Calculated properties

Calculations on Zr2S3Te [P3m1] (+0.5% equibiaxial strain in (0001)) with HSE06 hybrid DFT yield a density of states within about 0.2 eV of the Fermi level of 0.127 states/eV per atom. Calculations on Ga2RhMg3 [Immm] with HSE06 hybrid DFT (remark: doubtful: it relaxed to a cell whose proportions differ from the given one's by over 8%; without LO-TO splitting) yield a highest zone-center phonon frequency of 291 cm⁻¹. Calculations on Cu2CaSnSSe3 [Cm] with r2SCAN meta-GGA yield a mean distance from the Ca site to its 4 nearest neighbours of 2.811 Å. Calculations on CuRuZr4 [Cmmm] (-0.5% equibiaxial strain in (100)) with PET-OMAD-S (machine-learned potential) yield a lowest optical phonon at the zone centre (negative if imaginary) of 86.62 cm⁻¹. With DFT (PBEsol), we obtain for Mg2GeSiAs4 [I-42m] a volume of 23.9 Å³ per atom. With r2SCAN meta-GGA, we obtain for V2LuLaO8 [I-4m2] a mean electron effective mass of 1.23 electron masses. With GFN1-xTB (tight binding), we obtain for WSi3C4 [Amm2] (-3% equibiaxial strain in (001)) a lowest optical phonon at the zone centre (negative if imaginary) of 120.9 cm⁻¹. With r2SCAN meta-GGA, we obtain for GaNbTiHf [Cmm2] a computed band gap of 0.00 eV. Calculations on Ca3SiO5 [P-43m] (on the lattice of Ca3GeO5) with HSE06 hybrid DFT yield a computed band gap of 4.73 eV. With HSE06 hybrid DFT, we obtain for HgCu2SiSeS2Te [Cm] (ε_[100] = -1%, uniaxial) a computed band gap of 1.20 eV. Calculations on GaAuS2 [Cc] with mTASK yield a computed smallest direct gap of 2.804 eV. With r2SCAN meta-GGA, we obtain for LaSbS2F2 [Pmn21] (+1.5% biaxial strain in the (001) plane) an energy relative to the unstrained cell of 2.935 meV/atom and a mean in-plane stress, positive in tension of 1.567 GPa. Calculations on ZnRh4Ge2 [P4/mmm] with r2SCAN meta-GGA yield a formation energy of -0.52 eV per atom. With r2SCAN meta-GGA, we obtain for HgCd5S2Te4 [P3m1] a computed band gap of 0.37 eV. Calculations on SnTlI3 [R-3] with r2SCAN+rVV10 yield a formation energy of -0.81 eV per atom. With AM05, we obtain for CuZn4 [I4/mmm] a density of states within about 0.2 eV of the Fermi level of 0.267 states/eV per atom.